First-principles data

formula  space group  theory  bulk modulus [GPa]
MnBa₂TeSe₂  Pnma, orthorhombic  r²SCAN+rVV10  39
TiNd₂O₅  Pnma, orthorhombic  r2SCAN meta-GGA  137
V₃P  P4₂/n, tetragonal  r2SCAN meta-GGA  214
BaAg10Zn2  Fmmm  r2SCAN meta-GGA  77
CuZn2(AsO4)2  P-1  r2SCAN meta-GGA  86
C₉H₉Cl₂NO  P1̄, triclinic  r²SCAN+rVV10  12
Pt₅IrRh₄  P1̄, triclinic  r2SCAN meta-GGA  286
Zr2NbGe6  C222  r2SCAN meta-GGA  131
Y2NiRh  Fm-3m  r2SCAN meta-GGA  103
Ga₁₂RhLa₄  Im3̄m, cubic  r2SCAN meta-GGA  76
TaWAl6  P4/mmm  r2SCAN meta-GGA  150
SbAsTe₃  Pnma, orthorhombic  r²SCAN+rVV10  25
CuPd₂Y₂  Immm, orthorhombic  r2SCAN meta-GGA  101
Cs3Sb2(NO3)3F6  C2/c  r2SCAN meta-GGA  15
TiZr₄Pb₅O₁₅  Cm, monoclinic  r2SCAN meta-GGA  125
Zn₄MoZr₅  P4/mmm, tetragonal  r2SCAN meta-GGA  118
Pd5InBi2  I4/mmm  r2SCAN meta-GGA  104
In₅MgLa₆  Cmmm, orthorhombic  r2SCAN meta-GGA  48
RhZr₅  C2/m, monoclinic  r2SCAN meta-GGA  102
Y2Cu3ZnAl4  P-4m2  r2SCAN meta-GGA  97
CuIrSr₆  C2/m, monoclinic  r²SCAN+rVV10  17
PtSrGe  I4₁md, tetragonal  r2SCAN meta-GGA  82
Al₆Cu₂NiCa₃  R3̄m, rhombohedral  r2SCAN meta-GGA  79
AlZn₃Cu₄  I4/mmm, tetragonal  r2SCAN meta-GGA  135
MnKCl₃  Pnma, orthorhombic  r²SCAN+U  34
Zr₂Hf  P6̄2m, hexagonal  r2SCAN meta-GGA  100
Zn₄MgY  P6/mmm, hexagonal  r2SCAN meta-GGA  73
Ba₄MgC₄N₈F₂  P2₁/c, monoclinic  r2SCAN meta-GGA  68
ZnCu₄La₅  P4/mmm, tetragonal  r2SCAN meta-GGA  55
CuRhTa  Imm2, orthorhombic  r2SCAN meta-GGA  230
Cr₂OSe  P2₁/m, monoclinic  r2SCAN meta-GGA  89
ZnPt₄La  P6̄m2, hexagonal  r2SCAN meta-GGA  172